Calculated properties

formula & space group & theory & m*$_{h}$,b [m_e] & m* of holes at 17° from the normal to (001) [m_e] \\
\hline
CuC$_{3}$N$_{3}$H$_{4}$Br & P$\bar{1}$ & r²SCAN+rVV10 & 7.0 & 31 \\